Computed values

Crystal	Symmetry	System	Method	Remark	Result
4H-SiC	P63mc	Al on Si's site next to O on C's site, 4H polytype, charge 0, spin 1/2, on the hexagonal site of C and the quasi-cubic site of Si, about C1 symmetry, nucleus: Si with 4 C at 1.87 to 1.89 Å, 2.9 Å from the atom with the most spin, the 3rd highest in isotropic coupling's size of 3 such	HSE06	-	Voronoi spin population of the atom 0.031 electrons; s contribution to the site's PAW-sphere spin magnetisation 0.003 electrons; p-projected spin magnetization within the atom's PAW sphere 0.004 electrons; d-orbital spin population in the atom's PAW sphere 0.008 electrons
antiferrodistortive SrTiO3	-	Ni on the Ti site (Ni_Ti), charge -1, spin 1/2, about C1 symmetry, nucleus: Ni with 6 O at 1.90 to 2.06 Å, part of the defect and with the most spin	DD-PBE0 on HSE06 geometries	some of the distortion may be the host's own	Voronoi spin population of the atom 0.890 electrons
HfZrO4	Pc	La–Al complex (La_Hf–Al_Zr), polar orthorhombic phase, Hf and Zr in alternate (001) planes, charge -1, spin 1/2, about C1 symmetry, nucleus: La with 8 O at 2.32 to 2.77 Å, part of the defect, 2.49 Å from the atom with the most spin	DD-PBE0 on HSE06 geometries	this charge is never the stable one	Voronoi spin population of the atom 0.013 electrons
zinc-blende GaAs	F-43m	Si on As's site next to a vacancy of As, charge -1, spin 1/2, about C1 symmetry, nucleus: Si with 4 Ga at 2.35 to 2.41 Å, part of the defect, 4.6 Å from the atom with the most spin	HSE06	this charge is never the stable one	Voronoi spin population of the atom 0.002 electrons; p-projected spin magnetization within the atom's PAW sphere 0.001 electrons
A-type La2O3	-	Co on the La site (Co_La), charge +1, spin 5/2, about C3v symmetry, nucleus: La with 7 O at 2.36 to 2.67 Å, 3.99 Å from the atom with the most spin, mean of 6 alike	DD-PBE0 on HSE06 geometries	-	Voronoi spin population of the atom 0.004 electrons
m-ZrO2	-	F–Ti complex (F_i–Ti_Zr), charge -2, spin 1/2, about C1 symmetry, nucleus: Zr with 7 O at 2.08 to 2.25 Å, 3.39 Å from the atom with the most spin	HSE06	-	Voronoi spin population of the atom 0.003 electrons; s contribution to the site's PAW-sphere spin magnetisation 0.001 electrons; d-orbital spin population in the atom's PAW sphere 0.002 electrons
hafnon (HfSiO4)	-	Mn on the Hf site (Mn_Hf), charge 0, spin 3/2, about C2v symmetry, nucleus: Si with 4 O at 1.63 to 1.64 Å, 3.68 Å from the atom with the most spin, mean of 2 alike	DD-PBE0 on HSE06 geometries	-	Voronoi spin population of the atom 0.003 electrons
2H-AlN	-	Y–Ca complex (Y_Al–Ca_Al), charge +1, spin 1, about Cs symmetry, nucleus: Ca with 5 N at 2.19 to 2.69 Å, part of the defect, 2.21 Å from the atom with the most spin	PBEsol on HSE06 geometries	-	Voronoi spin population of the atom 0.090 electrons
rutile SnO2	P42/mnm	Nb–Al complex (Nb_Sn–Al_Sn), charge +1, spin 1/2, about Cs symmetry, nucleus: Nb with 6 O at 1.89 to 2.08 Å, part of the defect, 4.69 Å from the atom with the most spin	PBEsol on HSE06 geometries	-	Voronoi spin population of the atom -0.002 electrons
diamond-cubic Ge	Fd-3m	Cd on Ge's site, at the measured lattice, charge 0, spin 1, about C3v symmetry, nucleus: Ge with 3 Ge at 2.41 to 2.44 Å and 1 Cd at 2.57 Å, with the most spin, mean of 3 alike	PBEsol on HSE06 geometries	probably depends on the cell's size; sensitive to the k-mesh	Voronoi spin population of the atom 0.117 electrons
monoclinic HfO2	P21/c	In on Hf's site next to Nb on Hf's site, charge +1, spin 1/2, about C1 symmetry, nucleus: Nb with 7 O at 1.88 to 2.26 Å, part of the defect, 3.75 Å from the atom with the most spin	DD-PBE0 on HSE06 geometries	-	Voronoi spin population of the atom -0.001 electrons
alpha-Al2O3	R-3c	Ge–Cl complex (Ge_Al–Cl_O), charge -1, spin 1/2, about C1 symmetry, nucleus: Cl with 3 Al at 2.12 to 2.22 Å and 1 Ge at 2.65 Å, part of the defect, 2.65 Å from the atom with the most spin	DD-PBE0 on HSE06 geometries	-	Voronoi spin population of the atom 0.059 electrons
Si-I	-	Co–Ga complex (Co_i–Ga_Si), charge 0, spin 1, about C3v symmetry, nucleus: Si with 4 Si at 2.36 to 2.39 Å and 1 Co at 2.75 Å, 2.75 Å from the atom with the most spin, mean of 3 alike	PBEsol on HSE06 geometries	-	Voronoi spin population of the atom 0.005 electrons
wurtzite GaN	P63mc	Mn–F complex (Mn_Ga–F_N), charge +2, spin 2, about Cs symmetry, nucleus: Mn with 3 N at 1.90 to 1.92 Å and 1 F at 2.29 Å, part of the defect and with the most spin	r2SCAN on HSE06 geometries	-	Voronoi spin population of the atom 3.779 electrons
zinc blende SiGe	-	Co on the Si site (Co_Si), an ordered alloy, charge -2, spin 3/2, about Td symmetry, nucleus: Ge with 1 Co at 2.36 Å and 3 Si at 2.39 Å, 2.36 Å from the atom with the most spin, mean of 4 alike	PBEsol on HSE06 geometries	-	Voronoi spin population of the atom 0.093 electrons
MgO	Fm-3m	Sc–Ga complex (Sc_Mg–Ga_Mg), charge -1, spin 1/2, about C2v symmetry, nucleus: Sc with 6 O at 2.15 to 2.32 Å, part of the defect and with the most spin	PBEsol on HSE06 geometries	not a gapped ground state in this method	Voronoi spin population of the atom 0.480 electrons